Simulation summary

hydroxylated monoclinic HfO2(-111), with 2.3 terminal OH and 2.3 bridging OH per nm², Ti atom (bonded to 4 O, and to O of the surface) of intact adsorbed Ti(OMe)4, coverage 0.76 per nm² by r2SCAN on r2SCAN+rVV10 geometries (remark: a bond of the surface opens; less sure, as electrons probably drifted into a level that the hole pulls down) -> Bader charge of Ti with the core hole (hole charge included) 2.04 e, screening electrons gained by the adsorbate with the core hole (Bader count, which overstates charge transfer) 0.43
α-cristobalite SiO2(101) slab bearing 4.9 single silanols (≡Si-OH) per square nanometer of surface, band of the Si-O stretch of O bonded to Ru and Si (mixed with the bend of CH bonded to two C and Ru; C-C stretch of CH bonded to two C and Ru; 2 modes per cell) at the reacting site before the step O-Ru(C5H5)* + H2O → O-Ru(OH)* + CpH (earlier: RuCp2 binds at O-H and loses Cp as CpH), 1.6 nm² cell by rev-vdW-DF2 -> ⟨d⟩ of the stretching bonds 1.605 angstrom